DFT results

BiINdO4Sb (I4/mmm) by SevenNet-0 (machine-learned potential) => B0 51 GPa